Simulation summary

- Co2Mn3S8 (space group C2/m): r2SCAN average electron effective mass 0.82 m_e